Mn4As6S3 (space group #160); r2SCAN meta-GGA; log moment slope with log volume: 0.84; hydrostatic bulk modulus: 49.6 GPa